titania (TiO₂) (space group I4₁/amd), anatase structure, in tension along [100], other stresses relaxed
functional: r2SCAN meta-GGA
remark: past the first instability in r2SCAN
distance between the Ti-O neighbours that the load stretches most (at 20% tensile strain): 2.282 Å
distance between the Ti-O neighbours that the load stretches most (at 22.5% tensile strain): 2.328 Å
distance between the Ti-O neighbours that the load stretches most (at 25% tensile strain): 2.375 Å
distance between the Ti-O neighbours that the load stretches most (at 27.5% tensile strain): 2.422 Å